crystal  system  functional  remark  O 1s BE (vs. E_vac of the adsorbate-free surface, one-point calibration to experiment) [eV]  O 1s chemical shift referenced to the substrate's own O 1s line [eV]  initial-state contribution to the substrate-referenced oxygen 1s binding-energy shift [eV]  O 1s final-state shift vs. the substrate line [eV]
hydroxylated monoclinic HfO2(-111), with 2.3 terminal OH and 2.3 bridging OH per nm²  O atom (in C5H7O2; bonded to C, and to Hf of the surface; accepting an H bond from O; one of 2 alike) of reacted acetylacetone (enol) (split into C5H7O2 (on Hf) and H (on O)), coverage 0.76 per nm²  r2SCAN ΔSCF on r2SCAN+rVV10 geometries  its lab check passed, but had no case like this; other products may be lower  536.76  1.55  0.77  0.78
α-cristobalite SiO2(101) with 4.9 single silanols per nm²  surface O atom (bonded to Si, and to Hf of the adsorbate; 0.3 Å below the adsorbate-free surface's top heavy atom) beside the adsorbed product of the step O-H* + Hf(OMe)4 → O-Hf(OMe)3* + MeOH, coverage 0.61 per nm²  r2SCAN ΔSCF on r2SCAN+rVV10 geometries  its lab check passed, but had no case like this; the product may have lower forms  536.93  -1.04  -0.48  -0.56